Simulation summary

BaErCuS₃ (space group #63) by DFT-r2SCAN => effective electron mass in the a direction 0.35 m_0, electron mass parallel to the b-axis 0.82 m_0, c-axis electron effective mass 0.93 m_0
Cs2NpBr8 (space group C2/m) by r2SCAN+rVV10 => effective electron mass at 2° to the [101̄] direction 3.5 m_0, effective electron mass at 17° to the [101] direction 9.4 m_0
C₁₈H₁₀Cl₂O₂ (space group #2) by r2SCAN+rVV10 => electron effective mass at 6° from the b axis 2.5 m_0, electron mass in a direction 7° away from the perpendicular to the b–c plane 14 m_0, me* (7° from c*) 46 m_0
NaCaSmBr6 (space group P-31c) by r2SCAN+rVV10 => effective mass of electrons in the (001) plane 1.2 m_0, c-axis electron effective mass 5.2 m_0
NiGa₂Cl₈ (space group #15) by r2SCAN+U+rVV10 => electron mass parallel to the b-axis 11 m_0
RaLa₂ZnS₅ (space group #140) by r2SCAN+rVV10 => effective mass of electrons in the (001) plane 0.46 m_0, c-axis electron effective mass 1.1 m_0
MnGa2TeSe3 (space group P1) by r2SCAN+rVV10 => electron effective mass at 20° from the b axis 0.97 m_0, effective electron mass at 13° to the [101̄] direction 1.1 m_0, effective electron mass at 19° to the [101] direction 1.4 m_0
TlCuHfSeS₂ (space group #63) by DFT-r2SCAN => effective electron mass in the a direction 0.31 m_0, c-axis electron effective mass 1.5 m_0, electron mass parallel to the b-axis 3.8 m_0
TiO2 (space group Pnma) by DFT-r2SCAN => electron mass parallel to the b-axis 1.5 m_0, effective electron mass in the a direction 2.0 m_0, c-axis electron effective mass 27 m_0 [experiment: TiO2 (anatase, I41/amd): electron mass = 1 m_e (single crystal)]
Ra₂NiPoO₆ (space group #166) by r2SCAN+U => effective mass of electrons in the (001) plane 0.44 m_0, c-axis electron effective mass 0.63 m_0
Li₂Tl₃Br₅ (space group #71) by r2SCAN+rVV10 => electron mass parallel to the b-axis 0.23 m_0, effective electron mass in the a direction 0.39 m_0
Tl3CeY2S6 (space group C2/m) by r2SCAN+rVV10 => me* (14° from c*) 2.0 m_0, electron effective mass along a direction 14° from [100] 3.4 m_0, electron mass parallel to the b-axis 6.1 m_0